Within r2SCAN meta-GGA, Ti3Fe4Ge (space group P4/mmm) is found to have a formation energy of -0.24 eV per atom. Mn2NF (space group Cmcm) was studied in r2SCAN meta-GGA, where its formation energy equals -1.38 eV per atom. YBO3 (space group Pm-3m) was studied in r2SCAN meta-GGA, where its formation energy equals -2.48 eV per atom. Within r2SCAN meta-GGA, ZrSnGe (space group P2_1/m) is found to have a formation energy of -0.48 eV per atom. Within r2SCAN meta-GGA, Y2CrC2 (space group Pnma) is found to have a formation energy of -0.36 eV per atom. Within r2SCAN meta-GGA, BaGe2O4 (space group Cmmm) is found to have a formation energy of -1.84 eV per atom. RbNdTa2O6 (space group Pm) was studied in r2SCAN meta-GGA, where its formation energy equals -2.97 eV per atom. Within r2SCAN meta-GGA, ScHfSi (space group Ima2) is found to have a formation energy of -0.62 eV per atom. Y5C (space group P6_3/mmc) was studied in r2SCAN meta-GGA, where its formation energy equals -0.19 eV per atom. Within r²SCAN+U, K2Mn(CO3)2(O2) (space group P-1) is found to have a formation energy of -1.60 eV per atom. Within r²SCAN+rVV10, Nb2Te5 (space group P2_1/m) is found to have a formation energy of -0.48 eV per atom. Within r²SCAN+U+rVV10, MnNbP2O6 (space group P-1) is found to have a formation energy of -2.33 eV per atom.